DFT results

tetragonal SiO2 (I4_1/amd); r2SCAN+D4; energy relative to the P41212 structure 169.5 meV/atom